Calculated properties

a mean-field microkinetic model on RPBE//rev-vdW-DF2 (worse than guessing on published processes) run on molybdenum thermal ALD on the Mo(110) surface by alternating MoI4 and CH3OH pulses, doses: 10 Pa for 2 s then 100 Pa for 10 s, with 5 s purges (remark: this model missed its lab check; saturation is unsure, as dense layers rebuild the surface; unlimited, CVD-like growth from an endless supply of gas) finished: net growth per cycle (GPC) of Mo at 200 °C = 0.67 atoms/nm², net growth per cycle (GPC) of Mo at 300 °C = 67 atoms/nm²
a mean-field microkinetic model on optB88-vdW//rev-vdW-DF2 (worse than guessing on published processes) run on thermal ALD of Mo5Si3 on Si-terminated Mo5Si3(110) from MoI4, then SiH4, doses: 10 Pa for 2 s then 100 Pa for 10 s, with 5 s purges (remark: this model missed its lab check; growth from the precursor alone may be false; some by-products' volatility is assumed; unlimited, CVD-like growth from an endless supply of gas, off the film's composition) finished: net growth per cycle (GPC) of Mo at 400 °C = 0.27 atoms/nm², net growth per cycle (GPC) of Si at 400 °C = 0.54 atoms/nm²
a mean-field microkinetic model on optB88-vdW//rev-vdW-DF2 (worse than guessing on published processes) run on thermal ALD of MoSi2 on Mo/Si-terminated tetragonal MoSi2(110) from Mo(N(CH3)2)4, then SiCl4, then H2, doses: 10 Pa for 2 s then 100 Pa for 10 s then 100 Pa for 10 s, with 5 s purges (remark: this model missed its lab check; growth from the precursor alone may be false; the model has no sink for the precursor's carbon, so any that stays limits growth; self-limited growth, off the film's composition, with solid MoC favoured) finished: net growth per cycle (GPC) of Mo at 200 °C = 0.74 atoms/nm², net growth per cycle (GPC) of Si at 200 °C = 0.16 atoms/nm²